DFT results

Crystal, Symmetry, Case, Functional, Remark, Result, lab value
rocksalt cadmium monoxide, -, "(001) surface plane, 7.0 Å thin film", revPBE+D3(BJ), -, density of states within about 0.2 eV of the Fermi level 0.051 states/eV per atom, -
cubic MgMn, No. 221, -, PBEsol, -, density of states within about 0.4 eV of the Fermi level 0.940 states/eV per atom; largest spin moment on one atom 3.408 μB, -
Pd2As, P31m, "neutral As vacancy (site 2 of 2), 27-atom cell", revTPSS, -, density of states within about 0.4 eV of the Fermi level 0.423 states/eV per atom, -
α-cristobalite SiO2, P41212, "(100) surface, 7.6 Å film", HSE06, -, ionization energy 9.40 eV, SiO2 (amorphous): ionisation energy = 9.4 eV
trigonal HfSTe, No. 156, "sheet, 3 ML", LDA, -, density of states within about 0.2 eV of the Fermi level 0.230 states/eV per atom, -
monoclinic Ge3Se2SnTe2, No. 6, -, GLLB-SC, doubtful, hole mass (harmonic mean over directions) 0.213 m_e, -
WMoSi4, Cmmm, -, PBE, -, formation energy -0.42 eV/atom, -
trigonal Ge5Si, No. 156, "(11-20) surface plane, H-capped slab of thickness 8.1 Å", PBE, -, calculated smallest direct gap 1.257 eV, -